Simulation summary

When spinel Cr2HgO4 is calculated with DFT (r2SCAN), the ΔH_f is -1.8 eV atom⁻¹.

When orthorhombic LiNi2O4 [No. 74] is calculated with r²SCAN+U+rVV10, the magnetization M is 0.1 μB per atom.

We ran DFT (r2SCAN) on the (10-12) facet of hexagonal EuGeZn [No. 194] (remark: on (10−12), N next to Eu and Zn, H to Ge) and found that its dissociative chemisorption energy of NH3 with fragments on neighbouring sites at the r²SCAN level is -1.41 eV.

When orthorhombic Cd2Sr [No. 74] is calculated with DFT (r2SCAN), the theoretical density is 5.96 g/cm³, the formation energy with respect to competing phases is -50 meV atom⁻¹, the cohesive energy is 1.69 eV atom⁻¹ and the electronic DOS g(E_F) is 0.59 per eV per atom.

We ran DFT (r2SCAN) on orthorhombic Br2O8Pr2Zr3 [No. 60] and found that its incompressibility is 72 GPa.

We ran hybrid DFT (HSE06) on α-GaHO2 and found that its theoretical E_g is 5.5 eV. When GaHO2 (α, Pnma) is measured, the optical gap is 5.27 eV (direct allowed transition, sol-gel dip-coated film on quartz, UV-VIS absorption).

We ran r²SCAN+rVV10 on stannite CuInSe4Zn2 and found that its energy separation to the next conduction band at the CBM is 1.75 eV, its minimum energy spacing between the highest and second-highest valence bands near the band edge is 0.00 eV, its hole effective mass in the lightest direction is 0.74 m₀, its hole effective mass in the heaviest direction is 0.90 m₀, its energy separation between the VBM and the opposite-spin valence band edge is 0.00 eV and its energy separation to the next band at the valence band maximum is 0.00 eV.

We ran DFT (r2SCAN) on the (01-15) facet of rhombohedral TaW4 [No. 166] and found that its surface energy per unit area is 3.4 J/m².

We ran DFT (r2SCAN) on Sc5Sb4S [I4/mmm] and found that its shear modulus of elasticity is 44 GPa and its Young's modulus E is 110 GPa.

We ran r²SCAN+rVV10 on tetragonal HfO4Si [No. 141] and found that its magnetization M is 0.0 μB per atom.

When tetragonal Ga2GeMgN4 [No. 121] is calculated with the study of doping limits (r²SCAN+rVV10, against HSE06's band edges), the n-type doping limit below the CBM is 0.66 eV and the VBM-referenced Fermi energy at the hole-doping limit is 1.71 eV.

When double perovskite CaO6ReSr2 is calculated with DFT (r2SCAN) (remark: the magnetic order is undecided), the magnetization M is 0.1 μB per atom.

We ran DFT (r2SCAN) on orthorhombic GeRh5Si2 [No. 55] and found that its shear modulus of elasticity is 75 GPa and its Young's modulus E is 199 GPa.

We ran DFT (r2SCAN) on rhombohedral BaIr [No. 166] and found that its theoretical density is 7.46 g/cm³, its formation energy with respect to competing phases is 9 meV atom⁻¹, its cohesive energy is 4.89 eV atom⁻¹ and its electronic DOS g(E_F) is 0.68 per eV per atom.

When triclinic Cr8O48Sc7Te8Y [No. 2] is calculated with r²SCAN+U, the magnetization M is 0.0 μB per atom.

When K2Cd3GeP4 [P-3m1] is calculated with TASK, the theoretical TASK lowest direct band gap minus fundamental band gap is 0.00 eV.